PBEsol predicts that TlK2AsS3 (P2_13, No. 198) has a magnetic moment per atom of 0.00 μB/atom.
LDA gives TlNi (P6/mmm, No. 191) a magnetic moment per atom of 0.00 μB/atom.